Computed values

CdHgSeTe (R3m) / HSE06 / volume 32.3 Å³/atom
Br3N3W2 (Pm) / rVV10 / volume 19.5 Å³/atom
C6H4F4Br2P2 (P-1) / rVV10 / volume 15.2 Å³/atom
In4O3 (I4/mmm) / r2SCAN / volume 16.4 Å³/atom
HgLi2S3SeSi (Cm) / MACE-MPA-0 (machine-learned potential) / volume 22.0 Å³/atom
AgCrTe2 (R-3m) / r2SCAN / volume 28.8 Å³/atom
Be3Pb3S2Se4 (Cm), ε_[010] = -0.75%, uniaxial / PBEsol+D3(BJ) / volume 22.9 Å³/atom
ZrTi3Ni4In2Sb2 (C2) / PBEsol / volume 17.3 Å³/atom
AgZnBi (C2/m), +2.4% biaxial strain in the (010) plane / HISS / volume 24.0 Å³/atom
ordered Hf0.75Ti0.25S2 (R-3m) / rev-vdW-DF2 / volume 21.8 Å³/atom
AsAu3Ba6Sb2 (C2/m), C2/m atomic arrangement / HSE06 / volume 34.2 Å³/atom
Cu2HgSSnTe3 (Cm), ε_[010] = +3%, uniaxial / r2SCAN / volume 28.2 Å³/atom
Ag3HfNaO4 (P-43m) / PBEsol / volume 19.3 Å³/atom
W4IrRh3 (Fmm2) / PET-OMat-S (machine-learned potential) / volume 15.0 Å³/atom
Co3NiPt2 (C2/m) / HSE06 / volume 13.3 Å³/atom
Co3Zn (Imm2) / PBEsol / volume 10.9 Å³/atom